{"compound": "zinc-blende GaAs", "space_group": "F-43m", "system": "Si on As's site next to a vacancy of As, charge +1, spin 1/2, about Cs symmetry, nucleus: As with 4 Ga at 2.45 to 2.48 Å, 2.45 Å from the atom with the most spin", "method": "HSE06", "remark": "this charge is never the stable one; the isotropic part lacks core polarization; in a test radical the isotropic part was over 25% off the all-electron value", "isotropic ⁷⁵As hyperfine coupling a [MHz]": 34.6, "axial ⁷⁵As hyperfine coupling b (A∥ = a + 2b) [MHz]": 12.5}
{"compound": "(111) surface of germanium with every outermost atom terminated by a single hydrogen atom", "system": "etch step (*Ge)GeH3 + *Ge-H → *Ge + *Ge + GeH4(g) (GeH4 leaving, with a neighbour's H; once the site has reacted with 2 H2), lateral cell size: 1.25 nm²", "method": "RPBE//r2SCAN+rVV10", "remark": "not checked against measurements; may include the relief of strain in an etched pit", "reaction energy (to the adsorbed products, before desorption) [eV]": 0.05}
{"compound": "SiH4 adsorbed on the silicon-terminated (112) face of tetragonal WSi2 already covered with 8.0 chlorine atoms per square nanometer", "system": "periodic surface cell of 1.24 square nanometres", "method": "r2SCAN+rVV10//rev-vdW-DF2", "remark": "the same calculation in rev-vdW-DF2 missed its lab check on clean surfaces; the surface itself rearranges; the layer rearranges into a lower form than its reference; may include a further rebuilding of the surface", "adsorption energy (negative if bound) [eV]": -0.24, "change in adsorption energy from the clean surface (positive if weaker) [eV]": -0.01}
{"compound": "amorphous WO3 network", "system": "one N2 molecule, at the bottleneck in one periodic cell, closest contact 3.15 Å between N of the gas and O of the glass, opening centred 3.27 Å from the nearest atom of the undisturbed structure", "method": "transition-state theory on r2SCAN+rVV10", "remark": "not checked against measurements; a learned potential made the glass; its cells are open ones, with large voids; the gas only turns or shifts at the saddle; a lower path may be missing; the top is approximate, as no saddle converged; uncertain by an order of magnitude or more; a real film may be far more permeable", "log10 of the permeability in mol/(m s Pa) (that cell's, dilute gas, 25 °C)": -10.9, "log10 of the permeability in mol/(m s Pa) (that cell's, dilute gas, 200 °C)": -11.6, "log10 of the permeability in mol/(m s Pa) (that cell's, dilute gas, 400 °C)": -11.8}
{"compound": "a-InGaZnO4 (cooling rate 3 K/ps)", "system": "O atom (bonded to 2 In and 1 Ga; to 2 In and 2 Ga without the defect; 1.45 Å from the defect) at an O vacancy (charge +2; the missing O was bonded to 2 In and 1 Ga; nearest metals In at 2.0 Å, Ga at 2.1 Å, Ga at 2.5 Å, In at 2.7 Å and Ga at 3.3 Å)", "method": "r²SCAN", "remark": "such values missed their lab check; a learned potential made the glass", "quadrupole coupling C_Q of ¹⁷O [MHz]": 4.82, "field-gradient asymmetry η": 0.66}
{"compound": "acid hydrolysis of the Si–N bond in the silicon nitride cluster model SiF3-NHSiH3 by H3O⁺ in aqueous solution", "system": "microsolvated by 2 extra waters, 1 mol/L etchant, associative route", "method": "DLPNO-CCSD(T)/CBS//B3LYP-D4 plus ωB97M-V/SMD solvation", "remark": "this method missed its lab check; ωB97M-V's Si-N barriers are far below those from measured etch rates", "Gibbs energy barrier at 25 °C (largest rise from the reactants or any minimum reached first) [kJ/mol]": 55.6, "log10 of the Eyring rate per bond in s⁻¹ (25 °C, 1 mol/L of etchant)": 3.0}
{"compound": "gaseous InOBr", "system": "name: bromooxoindium", "method": "G0W0@ωB97X-D3(BJ)//ωB97X-D3(BJ)", "binding energy of occupied level 1 (counted from the highest, with levels of like energy grouped) [eV]": 9.8}
{"compound": "hydroxylated (001) face of monoclinic-phase HfO2 with bridge-bonded OH at an areal density of 7.6 nm⁻²", "system": "band of the antisymmetric Hf-O stretch of OH bonded to two Hf (4 modes per cell) at the reacting site after the step O-H* + MoO2Cl2 → O-MoO2Cl* + HCl, slab model with a cell area of 1.1 nm²", "method": "PBEsol", "remark": "the product may have lower forms", "mean length of the stretching bonds [Å]": 2.109}
{"compound": "protolytic elimination of HBr from Ta(NH2)2Br3 + NH3 to form Ta(NH2)3Br2 in the gas phase", "method": "ωB97M-V//ωB97X-D3(BJ)", "remark": "this method missed its lab check on activation energies; the saddle lies below the separated products", "activation enthalpy at 298 K (from separated reactants, singlet path) [kJ/mol]": 27.2}
{"compound": "gaseous Zr(OEt)4", "system": "name: tetraethoxozirconium", "method": "G0W0@ωB97X-D3(BJ)//ωB97X-D3(BJ)", "remark": "not checked against measurements", "binding energy of occupied level 13 (counted from the highest, with levels of like energy grouped) [eV]": 23.6, "binding energy of occupied level 14 (counted from the highest, with levels of like energy grouped) [eV]": 29.5, "binding energy of occupied level 15 (counted from the highest, with levels of like energy grouped) [eV]": 37.1}
{"compound": "reaction Al(CH3)3* → Al(CH3)2* + CH3* on Al/Sc-terminated Al3Sc(111) precovered with 8.6 CH3 per nm²", "system": "periodic surface cell of 1.16 square nanometres", "method": "r2SCAN+rVV10//rev-vdW-DF2", "remark": "the same calculation in rev-vdW-DF2 missed its lab check on clean surfaces' barriers; the barrier may be too high, as the path starts above the reactants' lowest state", "activation barrier from the adsorbed reactant [eV]": 1.96, "reverse activation barrier from the separately adsorbed products [eV]": 0.92, "energy of the transition state relative to the gas-phase reactant [eV]": 1.32}
{"compound": "a single In adatom on bare TiC(100)", "method": "rev-vdW-DF2", "remark": "the same calculation in r2SCAN+rVV10 missed its lab check on metal adatoms", "adsorption energy from the free atom (negative if bound) [eV]": -2.236}
{"compound": "amorphous GaZnO_x (Ga/Zn = 1/2)", "system": "O atom (neighbours Ga at 1.77 Å (which has 3 O), Zn at 1.98 Å (4 O), Zn at 2.04 Å (4 O); 3.35 Å from the defect) at an O vacancy (charge +2; the missing O was bonded to 1 Ga and 2 Zn; nearest metals Zn at 1.7 Å, Ga at 2.6 Å, Zn at 3.1 Å, Zn at 3.2 Å and Ga at 3.3 Å)", "method": "r2SCAN with a full core hole", "remark": "such values missed their lab check; a learned potential made the glass", "shift of the onset of the O K-edge absorption (relative to the same atom without the defect) [eV]": -1.30, "shift of the centroid of the O K-edge absorption (relative to the same atom without the defect) [eV]": -0.30}
{"compound": "interfacial Ge dangling bond (Si₂Ge back-bonds) at SiO2 on unstrained Si0.25Ge0.75(001)", "system": "1.4 Å into the Si0.25Ge0.75 from interface 1, total charge 0, reaction: Ge• + HCl → Ge-Cl + H", "method": "LC-ωPBE", "remark": "one path at one site in one model; not checked against measurements", "reaction energy from separated reactants to separated products [eV]": 1.51}
{"compound": "Mo-site-doped 2H-MoSe2 (P63/mmc) with an atomic ratio Fe/(Mo + Fe) of 4.17% (6.7×10²⁰ cm⁻³)", "system": "bulk layered host, neutral dopants in periodic supercell geometry, lattice held at undoped r2SCAN+rVV10 values, site sym. mm2, w/o SOC", "method": "LAK on r2SCAN+rVV10 geometries", "remark": "not checked against measurements; another form is close in energy, and other methods may prefer it", "calculated mean energy of the majority-spin impurity band in the gap (above the valence band edge) [eV]": 0.64, "calculated bottom of the majority-spin impurity band in the gap (above the valence band edge) [eV]": 0.46, "calculated top of the majority-spin impurity band in the gap (above the valence band edge) [eV]": 0.81, "filling of the majority-spin impurity band in the gap [%]": 0.0, "share on Fe of the majority-spin impurity band in the gap [%]": 26, "share on Fe's neighbors of the majority-spin impurity band in the gap [%]": 36}
{"compound": "first activated complex in the acid hydrolysis with H3O⁺ of the Si-N bond of silicon nitride cluster Si(NH2)3-NH2 in water", "system": "1 further explicit water, etchant at 1 mol/L, associative path; at this point: Si-O forms", "method": "ωB97M-V/SMD//B3LYP-D4", "Si-N Wiberg bond order (bond to the leaving group)": 0.49, "intrinsic atomic orbital charge on the central Si [e]": 1.75, "intrinsic atomic orbital charge on the leaving N [e]": -0.77, "Si-O Wiberg bond order (forming bond)": 0.18}
{"compound": "a single Os adatom on Cu(100)", "method": "transition-state theory on RPBE with r2SCAN+rVV10's prefactor", "remark": "the same calculation in r2SCAN+rVV10 missed its lab check on barriers", "rate per path of hopping in the easiest direction (25 °C) [s⁻¹]": 3.8e-05, "rate per path of hopping in the easiest direction (100 °C) [s⁻¹]": 0.096, "rate per path of hopping in the easiest direction (250 °C) [s⁻¹]": 730, "rate per path of hopping in the easiest direction (400 °C) [s⁻¹]": 100000}
{"compound": "wurtzite AlN with Si on 4.17% of the cation sites and C on 4.17% of the anion sites", "system": "stress-free, one quasi-random Al46Si2C2N46 cell, uniform polarization reversal through the layered hexagonal structure", "method": "LDA", "remark": "not checked against measurements", "switching barrier [meV per formula unit]": 212.2, "energy of the reversed state relative to the start, with the dopants left in place [meV per formula unit]": 0.9, "spontaneous polarization (half the charge switched along c) [μC/cm²]": 137.7}
{"compound": "the aqueous cleavage of the Si-N bond of Si(OH)3-NHSi(OH)3 (a cluster model of silicon nitride) by water (helped by NH3)", "system": "3 further explicit waters, etchant at 1 mol/L, associative path", "method": "LC-ωPBE-D3(BJ)/SMD//B3LYP-D4", "remark": "this method missed its lab check; the change with temperature is unreliable; ωB97M-V's Si-N barriers are far below those from measured etch rates", "log10 of the Eyring rate per bond in s⁻¹ (80 °C, 1 mol/L of etchant)": 2.8}
{"compound": "hydroxylated wurtzite ZnO(0001), with 5.6 bridging OH per nm²", "system": "C atom (in C6H15InN; bonded to 2 H and 2 C) of the adsorbed product of the step O-H* + InMe2(dmp) → O-InMe(dmp)* + CH4 (dmp = 3-dimethylaminopropyl), coverage 0.92 per nm²", "method": "PBEsol ΔSCF on r2SCAN+rVV10 geometries", "remark": "its lab check passed, but had no case like this; the slab has an unscreened polarization field; the slab's own field lowers the top's lines by roughly 0.2 eV against the substrate's; the product may have lower forms", "core-level C 1s binding energy (from the vacuum level of the adsorbate-free surface, calibrated to one measured line) [eV]": 288.33}
{"compound": "Ru(0001), with a full layer of H in fcc hollows", "system": "Ru atom (in a molecule with no bond to the surface; bonded to 10 C) of intact adsorbed Ru(EtCp)2, coverage 0.99 per nm²", "method": "r2SCAN ΔSCF on r2SCAN+rVV10 geometries", "remark": "its lab check passed, but had no case like this; a charge-transfer final state, so the main line may lie higher; less sure for a transition metal in a compound", "core-level Ru 3d5/2 binding energy (from the Fermi level, calibrated to one measured line) [eV]": 279.89, "core-level Ru 3d5/2 binding-energy shift (relative to the substrate's own line) [eV]": -0.10, "final-state (screening) part of the Ru 3d5/2 shift (relative to the substrate's own line) [eV]": 1.90}
{"compound": "molybdenum monocarbide", "space_group": "P-6m2, #187", "system": "zinc diffusing by the vacancy mechanism, substituting for Mo, as a complex with a vacant Mo site", "method": "optB86b-vdW on r2SCAN geometries", "remark": "not checked against measurements; the host rearranges differently round the pair and the lone vacancy", "solute-vacancy binding energy (positive if they attract) [eV]": 0.56}
{"compound": "beta-silicon nitride", "space_group": "P6_3/m, #176", "system": "(C_Si–Ge_Si) defect complex, charge +1, spin 1/2, about C1 symmetry, nucleus: C with 3 N at 1.38 to 1.40 Å, part of the defect, 2.55 Å from the atom with the most spin", "method": "r2SCAN on HSE06 geometries", "remark": "in a test radical the isotropic part was over 25% off the all-electron value", "isotropic ¹³C hyperfine coupling a [MHz]": 0.23, "axial ¹³C hyperfine coupling b (A∥ = a + 2b) [MHz]": 0.77}
{"compound": "CO2* → CO* + O* on Al/Co-terminated CoAl(110) with 6.6 CO/nm² preadsorbed", "system": "periodic surface cell of 0.91 square nanometres", "method": "harmonic transition-state theory on rev-vdW-DF2", "remark": "this method missed its lab check on clean surfaces' barriers; the layer rearranges into a higher form than its reference, and a lower one may exist; any barrier to entering the layer is left out", "log10 of the reaction probability per collision from the gas (300 °C, if the layer doesn't block it)": -0.3}